First-principles data

Compound & Symmetry & Method & Calculated band gap E_g [eV] \\
\hline
K3Zn2IrO6 & C2/m, monoclinic & HSE06 hybrid DFT & 1.04 \\
manganese selenate & Pnma, orthorhombic & HSE06 hybrid DFT & 3.67 \\